DFT results

According to HSE06 hybrid DFT, the oxygen vacancy with an added hydrogen atom near the interface of orthorhombic Hf0.5Zr0.5O2(100) deposited on amorphous Al2O3 (d_int = 0.7 Å (in a-Al2O3, from interface #1)) (remark: one site in one model; the passivant doesn't stay bonded at the defect; its depth differs with its charge; this method missed its lab check) has a transition level above valence band of orthorhombic Hf0.5Zr0.5O2 (+3/+1) of 2.83 eV.

At the HSE06 hybrid DFT level, H interstitial (H_i) near the interface, o-Hf0.5Zr0.5O2(100) on a-SiO2 (host a-SiO2, depth from interface 1: 6.4 Å, bonded neighbors: 1 O at q = +1, 1 Si at q = -1) (remark: one site in one model; a metastable level; the H stays a proton, with its electrons on the stack's own atoms; this method missed its lab check) shows a transition level above valence band of orthorhombic Hf0.5Zr0.5O2 (+1/0) of 4.76 eV, a transition level below conduction band of orthorhombic Hf0.5Zr0.5O2 (+1/0) of 0.81 eV, a transition level above valence band of amorphous SiO2 (+1/0) of 5.18 eV and a transition level below conduction band of amorphous SiO2 (+1/0) of 2.29 eV.